Computed values

TiNbMoMn [F-43m]
functional: r2SCAN
net magnetic moment: 0.00 μB per atom